Hf3Zr3AuSb2(10-10) slab (space group No. 189), d_slab = 6.7 Å by r²SCAN+SOC => mean density of states in a window of roughly ±0.2 eV centred on EF 1.266 states/eV per atom
AgAlSe2O8 (space group No. 12), tantalum at the selenium position (Ta_{Se}), substitution level 1/8 by rMS-RPBEl => net spin magnetic moment per cell 1 μB, maximum local spin moment 0.382 μB